DFT results

Formula; Symmetry; System; Functional; Surface energy σ [J/m^2]
NiMnSe2(10-10) surface; P-3m1; 12.6 Å slab; r²SCAN; 0.54